Simulation summary

We ran r2SCAN on Al2W3N6 (Cm) and found that its modulus of elasticity in shear is 173 GPa and its Young's modulus (Y) is 427 GPa.
We ran HSE06 on Hf2ThO6 (P-31m) and found that its calculated bandgap energy is 6.20 eV.
When Ti6Ni17Si7 (I4mm) is calculated with r2SCAN, the net magnetization is 0.00 μB/atom.
We ran r2SCAN on Ba2ZrNbO6 (P-3) and found that its mean atomic volume is 15.2 Å^3/atom.
When RbHf2Zr2N5 (R-3m) is calculated with r2SCAN+rVV10, the surface area fraction of the dominant form on the equilibrium crystal shape is 53 %, the elongation of the equilibrium morphology is 1, the Wadell sphericity of the Wulff polyhedron is 0.71 and the E_f of a 5 nm nanoparticle is -1.637 eV atom⁻¹.
When BeMgSi2P4 (Pc) is calculated with HSEsol, the calculated direct band gap is 2.32 eV, the crystal density is 2.40 g/cm³ and the signed distance to the hull of all other phases (positive above) is 44 meV atom⁻¹.
When the (213) face of Ni2WTa3N (I41/amd) (no spin) is calculated with r2SCAN, the γ_surf is 3.14 J m⁻².
We ran r2SCAN+rVV10 on TiLi4O4 (Cmcm) and found that its net magnetization is 0.00 μB/atom.
When the (310) surface of CdZn2S3 (Cmc21) is calculated with r2SCAN, the γ_surf is 0.47 J m⁻².
When a neutral Ge vacancy in ScGeTe3 (R-3) is calculated with r2SCAN+rVV10, the total magnetic moment difference (cell with one vacancy minus perfect cell) is 0.00 μ_B.
When Mo6PrSe8 Chevrel phase is calculated with r2SCAN, the compression modulus is 76 GPa.
When VNiLiO4 (Imma) is calculated with r2SCAN+U, the max. atomic moment is 1.68 μ_B, the saturation magnetisation μ_0M_s is 0.00 T and the energy gain of the FM state over the most stable alternative spin configuration is -3 meV per magnetic atom.